formula & case & theory & remark & result \\
\hline
the reaction Al(CH3)3Cl* → Al(CH3)2Cl* + CH3* on Al/Cu-terminated θ-CuAl2(101) & - & optB88-vdW//rev-vdW-DF2 & the same calculation in rev-vdW-DF2 missed its lab check & activation barrier relative to the adsorbed reactant 0.18 eV \\
surface dissociation step C2H5* + * → C2H4* + H* on Al/Ru-terminated RuAl(110) & - & rev-vdW-DF2 & this method missed its lab check & activation barrier relative to the adsorbed reactant 0.10 eV \\
(CH3)2NNH2* → N(CH3)2* + NH2* on the Mo(110) surface with 1.7 PhEt nm⁻² preadsorbed & 1.75 nm² cell, PhEt: ethylbenzene & optB88-vdW//rev-vdW-DF2 & the same calculation in rev-vdW-DF2 missed its lab check on clean surfaces' barriers; the search may have missed a lower arrangement of the layer & activation barrier relative to the adsorbed reactant 0.37 eV \\
the reaction CNH2* → CNH* + H* on Al-terminated D023-ZrAl3(110) & - & r²SCAN+rVV10//rev-vdW-DF2 & the same calculation in rev-vdW-DF2 missed its lab check & activation barrier relative to the adsorbed reactant 1.23 eV \\
HCOOH(ads) → HCOO(ads) + H(ads) on Ir(211) with 1.6 nm⁻² of preadsorbed hexafluoroacetylacetonate & 1.82 nm² cell, hfac: hexafluoroacetylacetonate & r²SCAN+rVV10//rev-vdW-DF2 & the same calculation in rev-vdW-DF2 missed its lab check on clean surfaces' barriers & activation barrier relative to the adsorbed reactant 0.43 eV; reverse activation barrier from the separately adsorbed products 1.44 eV \\
the reaction HCOOH* → COOH* + H* on Rh(111) precovered with 1.9 (MeCp) per nm² & 1.57 nm² cell & rev-vdW-DF2 & this method missed its lab check on clean surfaces' barriers & activation barrier relative to the adsorbed reactant 0.37 eV; reverse activation barrier from the separately adsorbed products 1.15 eV \\
reaction SiH3N(CH3)2* → N(CH3)2* + SiH3* on Si-terminated MnP-type RhSi(011) (axes b < a < c) precovered with 10.1 F per nm² & lateral cell area: 1.58 nm² & optB88-vdW//rev-vdW-DF2 & the same calculation in rev-vdW-DF2 missed its lab check on clean surfaces' barriers; the surface itself rearranges; the layer rearranges into a lower form than its reference; it may split as it lands; the layer has a lower arrangement that the search missed; the barrier may be far too high, as the path may not begin at the reactant's lowest pose; counts from the reactant's rearranged layer; the top may be too high, as its layer is in a higher form than the reactant's; may include a further rebuilding of the surface; only an estimate, as no saddle converged; further bonds break past the saddle & activation barrier relative to the adsorbed reactant 0.31 eV \\
reaction SiH3N(CH3)2* → N(CH3)2* + SiH3* on Ni-terminated δ-Ni2Si(100) (axes b < a < c) precovered with 3.8 N(CH3)2 per nm² & lateral cell area: 1.05 nm² & r²SCAN+rVV10//rev-vdW-DF2 & the same calculation in rev-vdW-DF2 missed its lab check on clean surfaces' barriers; the surface itself rearranges; the layer rearranges into a higher form than its reference, and a lower one may exist; the barrier may be too high, as the path starts above the reactants' lowest state; may include the slab's own magnetism & activation barrier relative to the adsorbed reactant 1.77 eV \\
reaction HfH(NH2)(Cp)* → Hf(NH2)(Cp)* + H* on Hf/N-terminated HfN(100) & - & r²SCAN+rVV10//rev-vdW-DF2 & the same calculation in rev-vdW-DF2 missed its lab check & activation barrier relative to the adsorbed reactant 1.01 eV \\
dissociation of adsorbed AlH3(N(CH3)3) into adsorbed AlH3 and adsorbed N(CH3)3 on Ru(0001) with 9.8 O nm⁻² preadsorbed & lateral cell area: 1.02 nm² & RPBE//rev-vdW-DF2 & it may split as it lands; the barrier may be too high, as the path starts above the reactants' lowest state & activation barrier relative to the adsorbed reactant 1.63 eV \\
reaction Ni(tmeda)Cl* → NiCl* + tmeda* on Ni/Si-terminated NiSi(010) (axes b < a < c) & tmeda: tetramethylethylenediamine & rev-vdW-DF2 & this method missed its lab check; the saddle has no imaginary mode on a rigid slab; the surface itself rearranges & activation barrier relative to the adsorbed reactant 0.33 eV \\
reaction SiHCl3* → SiCl3* + H* on Ru/Si-terminated CsCl-type RuSi(110) with 2.1 trimethylenemethane (tmm) per nm² preadsorbed & 0.97 nm² cell, tmm: trimethylenemethane & rev-vdW-DF2 & this method missed its lab check on clean surfaces' barriers; it may split as it lands; a lower path may have been missed & activation barrier relative to the adsorbed reactant 0.10 eV \\
the reaction SiBrCH3* → CH3* + SiBr* on Si-terminated Mo5Si3(110) & - & rev-vdW-DF2 & this method missed its lab check & activation barrier relative to the adsorbed reactant 1.58 eV \\
the reaction Al(iPr-amd)I* → AlI* + iPr-amd* on Al/Cu-terminated η2-CuAl(001) (axes b < c < a) & iPr-amd: N,N'-diisopropylacetamidinate & r²SCAN+rVV10//rev-vdW-DF2 & the same calculation in rev-vdW-DF2 missed its lab check & activation barrier relative to the adsorbed reactant 1.31 eV \\
dissociation of adsorbed SiHCl3 into SiCl3* and H* on Si-terminated WSi2(112) (tetragonal phase) bearing 4.8 CH3 per nm² & lateral cell area: 1.24 nm² & r²SCAN+rVV10//rev-vdW-DF2 & the same calculation in rev-vdW-DF2 missed its lab check on clean surfaces' barriers; the layer rearranges into a higher form than its reference, and a lower one may exist & activation barrier relative to the adsorbed reactant 1.66 eV; apparent activation energy relative to the gas-phase reactant 1.36 eV \\
reaction Hf(cyclo[CCHCHCHCH])(CH3)2(Cp)* → Hf(CH3)2(Cp)* + cyclo[CCHCHCHCH]* on Si-terminated HfSi(210) (axes b < c < a) & - & optB88-vdW//rev-vdW-DF2 & the same calculation in rev-vdW-DF2 missed its lab check; an adsorbate's ring lies on the surface, and has nearly left its metal & activation barrier relative to the adsorbed reactant 0.91 eV \\